DFT results

Q: What does r²SCAN+rVV10 give for Hf(NMe2)4 adsorbed on bare AlN(10-10) (coverage 0.59 per nm², intact) (remark: partly dissociated, with a bond stretched by over 18%)?
A: The Bader net charge on the adsorbed molecule or its fragments is -0.44 e and the shift in the local vacuum level above the surface upon adsorption is -0.87 eV.

Task: estimate the r2SCAN result for intermetallic LiRuIn2 (Fm-3m) (remark: not checked against measurements).
Answer: ballistic-limit conductance per cross-sectional area, current crossing the (001) plane 0.768 ×10¹⁵ S/m², ballistic-limit conductance per cross-sectional area, current crossing the (110) plane 0.756 ×10¹⁵ S/m², ballistic-limit conductance per cross-sectional area, current crossing the (111) plane 0.744 ×10¹⁵ S/m² and ballistic conductance per area, mean over all planes 0.759 ×10¹⁵ S/m²

Task: estimate the r2SCAN result for an interstitial Si atom in corundum (Al2O3).
Answer: minimum Si–O interatomic distance in charge state +4 1.77 Å, minimum Si–O interatomic distance in charge state +3 1.63 Å, minimum Si–O interatomic distance in charge state +2 1.66 Å, minimum Si–O interatomic distance in charge state 0 1.83 Å, minimum Si–O interatomic distance in charge state -2 1.72 Å and minimum Si–Al interatomic distance in charge state -4 2.18 Å

Task: estimate the RPBE//rev-vdW-DF2 result for SiHCl(ads) → SiCl(ads) + H(ads) on CoSi(100) with mixed Co/Si termination (remark: not checked against measurements).
Answer: reaction energy at infinite separation of the adsorbed species 0.10 eV

Q: What does optB88-vdW//rev-vdW-DF2 give for the reaction RhH* + H* → Rh* + H2* on Si-terminated MnP-type RhSi(011) (axes b < a < c) (remark: this method puts whole depositions too far uphill)?
A: The reaction energy at infinite separation of the adsorbed species is 0.65 eV.

Q: What does rev-vdW-DF2 give for CH3O adsorbed on Al-terminated θ-CuAl2(001) (1.46 nm² cell) (remark: not checked against measurements; the surface itself rearranges)?
A: The adlayer energy of formation normalized per adsorbate, 5.5 adsorbates per nm², reference gases CH4, H2O and H2 is -0.39 eV and the adlayer energy of formation normalized per adsorbate, 8.2 adsorbates per nm², reference gases CH4, H2O and H2 is -0.38 eV.

Task: estimate the rev-vdW-DF2 result for Ti adatom on free-standing O-doped 1H-TaS2 monolayer (one upper-face S replaced by O) (at the transition state for passing through).
Answer: distance of closest approach between Ti and Ta atoms 2.67 Å and distortion energy of the sheet 4.97 eV

Task: estimate the r²SCAN+rVV10 result for Mo(100) + 10.1 S/nm² (adsorbed on the bare surface) (0.79 nm² cell) (remark: from a provisional projection; r2SCAN+rVV10's magnetism here may be an artefact).
Answer: mean S-Mo ICOHP for added S bonded to 5 Mo -2.42 eV and mean ICOBI per S–Mo bond, added S with 5 Mo neighbours 0.38

Q: What does transition-state theory on optB88-vdW//r²SCAN+rVV10 give for the reaction [C5HF6O2]* + Hf(NMe2)4 → NMe2* + [C5HF6O2]Hf(NMe2)3* (Hf(NMe2)4 = tetrakis(dimethylamido)hafnium) at a full inhibitor layer of hexafluoroacetylacetone (enol) (bound by Hhfac → C5HO2F6* + ½ H2; 2.5 per nm²) on clean Ru(0001) (1.57 nm² cell, gas at 10 Pa) (remark: not checked against measurements; from a constrained structure, not a true saddle; with estimated vibrations)?
A: The log10(k/s⁻¹) from the adsorbed state at 250 °C is -18.6.

Task: estimate the r²SCAN+rVV10 result for a free-standing (100) film of 6 cation layers cut from antipolar orthorhombic (Pbca) ZrO2 (indexed on a 10.1 × 5.3 × 5.1 Å cell, with 2 H2O taken up on each face per 27 Å² cell) (remark: not checked against measurements).
Answer: out-of-plane distance between metal-ion layers 1 and 2, numbered from each free surface and averaged over the two 2.322 Å, out-of-plane distance between metal-ion layers 2 and 3, numbered from each free surface and averaged over the two 2.707 Å and out-of-plane distance between metal-ion layers 3 and 4, numbered from each free surface and averaged over the two 2.327 Å

Q: What does r2SCAN give for an interstitial Br atom in intermetallic NiAl (Pm-3m) (under 1 bar of Br2, if no compound forms) (remark: not checked against measurements; the small cell strains the interstitial, raising its energy)?
A: The log10 of the bromine solubility (atoms per host atom) at 100 °C is -110.5, the log10 of the bromine solubility (atoms per host atom) at 400 °C is -63.1 and the log10 of the bromine solubility (atoms per host atom) at 800 °C is -41.1.

Q: What does LDA give for wurtzite AlN with 8.33% Ga and 8.33% La on the cation sublattice (stress-free, one quasi-random Al40Ga4La4N48 cell, single domain) (remark: not checked against measurements)?
A: The elastic modulus C11 is 325 GPa, the elastic modulus C12 is 139 GPa, the elastic modulus C13 is 113 GPa, the elastic modulus C33 is 324 GPa and the elastic modulus C44 is 86 GPa.